First-principles data

crystal  symmetry  case  functional  result
Ga2Al4P3Sb3  P-4m2  P-4m2 order with 22% unlike pairs  PET-MAD-S 1.6 (machine-learned potential)  enthalpy of formation -0.38 eV/atom
rhombohedral Sr3Cr2S8  R-3m, rhombohedral  -  HSE06  max. atomic spin moment m_s 1.736 Bohr magnetons